PBEsol ΔSCF on r²SCAN+rVV10 geometries run on fluorinated (001)-oriented m-HfO2 slab with 7.6 bridge-bonded F atoms per nm², C atom (bonded to O and 2 C; one of 2 alike) of intact adsorbed acetylacetone (enol), coverage = 0.95/nm2 (remark: its lab check passed, but had no case like this; one of several forms of this termination; the surface is metastable, as it has a lower form; less sure, as electrons probably drifted into a level that the hole pulls down) finished: C 1s core-level binding energy (CLBE, from the surface's pre-adsorption vacuum level, aligned to one measured peak) = 293.42 eV
HSE06 ΔSCF on r²SCAN+rVV10 geometries run on bare a-Al2O3, C atom (bonded to 2 H, C and S) of intact adsorbed EtSH, coverage = 0.90/nm2 (remark: its lab check passed, but had no case like this; one small patch, and a learned potential made the glass; at best metastable, as a reacted form is lower) finished: C 1s core-level binding energy (CLBE, from the surface's pre-adsorption vacuum level, aligned to one measured peak) = 291.92 eV